Calculated properties

diamond cubic silicon, fluorine–platinum defect pair (Fᵢ–Pt_Si), charge 0, spin 1/2, about Cs symmetry, nucleus: Pt with 4 Si at 2.25 to 2.35 Å, part of the defect and with the most spin / r2SCAN on HSE06 geometries (remark: transition-metal guests' couplings missed their lab check; sensitive to the k-mesh; the orbital term is left out, and may be large; in a test radical the isotropic part was over 25% off the all-electron value) / ¹⁹⁵Pt dipolar hyperfine constant A_dip (A∥ = A_iso + 2A_dip) 262 MHz